crystal; system; method; remark; result
amorphous indium-gallium oxide (1:1 In:Ga); "O atom (of a hydroxyl; neighbours Ga at 1.90 Å (which has 4 O), In at 2.28 Å (6 O), In at 2.56 Å (7 O); H at 0.979 Å; 0.98 Å from the defect) at interstitial H (charge +1; as a hydroxyl; nearest metals Ga at 2.4 Å, In at 2.7 Å, Ga at 3.0 Å, Ga at 3.0 Å and In at 3.1 Å)"; HSE06 on r2SCAN geometries; "such values missed their lab check; a learned potential made the glass; the sign means little, as η is near 1"; "C_Q(¹⁷O) 6.06 MHz; EFG asymmetry parameter η 0.97"
In-Ga-Zn oxide (amorphous, 1:3:6 metal atomic ratio); "O atom (bonded to 3 Zn; 2.81 Å from the defect) at an O vacancy holding two H (charge 0; as two H on metals; the missing O was bonded to 1 In, 1 Ga and 1 Zn; nearest metals Ga at 2.2 Å, Zn at 2.2 Å, In at 2.3 Å, Zn at 3.3 Å and Zn at 3.5 Å)"; HSE06 on r2SCAN geometries; "such values missed their lab check; a learned potential made the glass"; C_Q(¹⁷O) 4.79 MHz
amorphous indium-gallium oxide (2:1 In:Ga); "O atom (bonded to 2 In and 1 Ga; 2.96 Å from the defect) at interstitial H (charge +1; as a hydroxyl; nearest metals Ga at 2.3 Å, Ga at 2.5 Å, In at 2.7 Å, In at 3.1 Å and In at 3.3 Å)"; r2SCAN meta-GGA; "such values missed their lab check; a learned potential made the glass; includes a lasting rearrangement of the glass"; "C_Q(¹⁷O) 5.03 MHz; EFG asymmetry parameter η 0.30"
In-Ga-Zn oxide (amorphous, 5:1:6 metal atomic ratio); "O atom (bonded to 4 Zn; 3.03 Å from the defect) at interstitial H (charge -1; as H on metal; nearest metals Ga at 1.6 Å, Ga at 2.4 Å, Zn at 2.4 Å, Zn at 2.9 Å and In at 3.2 Å)"; LAK on r2SCAN geometries; "such values missed their lab check; a learned potential made the glass; usually not the lowest form at this charge"; C_Q(¹⁷O) 4.36 MHz
In-Ga-Zn oxide (amorphous, 4:2:3 metal atomic ratio); O atom (bonded to 2 In and 1 Ga at 1.85 to 2.14 Å), quenched structure 5, no defects; r2SCAN meta-GGA; "such values missed their lab check; a learned potential made the glass"; "C_Q(¹⁷O) 4.85 MHz; EFG asymmetry parameter η 0.27"
low-density amorphous InGaZnO₄ (5.53 g/cm³); "O atom (bonded to 2 In and 2 Zn; 2.80 Å from the defect) at an O vacancy (charge 0; the missing O was bonded to 1 In, 1 Ga and 1 Zn; nearest metals Ga at 1.6 Å, In at 1.8 Å, Zn at 1.9 Å, Zn at 3.1 Å and Zn at 3.1 Å)"; r2SCAN meta-GGA; "such values missed their lab check; a learned potential made the glass; includes a lasting rearrangement of the glass"; "C_Q(¹⁷O) 2.03 MHz; EFG asymmetry parameter η 0.80"
amorphous Ga-Zn oxide (Ga:Zn = 1:1); "O atom (bonded to 2 Ga and 1 Zn; 3.43 Å from the defect) at an O vacancy holding two H (charge +2; as one H on metal and a hydroxyl; the missing O was bonded to 2 Ga and 2 Zn; nearest metals Ga at 1.8 Å, Zn at 2.6 Å, Zn at 2.9 Å, Ga at 3.0 Å and Zn at 3.1 Å)"; LAK on r2SCAN geometries; "such values missed their lab check; a learned potential made the glass"; C_Q(¹⁷O) 6.44 MHz
amorphous In-Zn oxide (In:Zn = 1:1); "O atom (bonded to 3 In and 1 Zn; 2.80 Å from the defect) at interstitial H (charge -1; as H on metal; nearest metals In at 1.7 Å, In at 1.9 Å, In at 2.7 Å, In at 2.8 Å and In at 3.4 Å)"; HSE06 on r2SCAN geometries; "such values missed their lab check; a learned potential made the glass; usually not the lowest form at this charge"; C_Q(¹⁷O) 2.61 MHz
amorphous gallium-zinc oxide (1:2 Ga:Zn); "O atom (bonded to 1 Ga and 2 Zn; 3.53 Å from the defect) at an O vacancy (charge 0; the missing O was bonded to 2 Ga and 2 Zn; nearest metals Ga at 1.6 Å, Ga at 1.7 Å, Zn at 2.6 Å, Zn at 2.8 Å and Zn at 3.3 Å)"; r2SCAN meta-GGA; "such values missed their lab check; a learned potential made the glass; includes a lasting rearrangement of the glass"; "C_Q(¹⁷O) 3.93 MHz; EFG asymmetry parameter η 0.05"
amorphous Ga-Zn oxide (Ga:Zn = 5:1); "O atom (bonded to 3 Ga; 3.05 Å from the defect) at interstitial H (charge +1; as a hydroxyl; nearest metals Zn at 2.4 Å, Ga at 2.6 Å, Ga at 2.6 Å, Zn at 2.8 Å and Zn at 2.8 Å)"; r2SCAN meta-GGA; "such values missed their lab check; a learned potential made the glass"; "C_Q(¹⁷O) 6.03 MHz; EFG asymmetry parameter η 0.69"
In-Ga-Zn oxide (amorphous, 1:3:2 metal atomic ratio); O atom (bonded to 2 Ga and 1 Zn at 1.80 to 1.92 Å), quenched structure 2, no defects; LAK on r2SCAN geometries; "such values missed their lab check; a learned potential made the glass"; C_Q(¹⁷O) 5.04 MHz
In-Ga-Zn oxide (amorphous, 3:1:1 metal atomic ratio); O atom (bonded to 3 In at 2.06 to 2.17 Å), quenched structure 1, no defects; r2SCAN meta-GGA; "such values missed their lab check; a learned potential made the glass"; "C_Q(¹⁷O) 6.25 MHz; EFG asymmetry parameter η 0.37"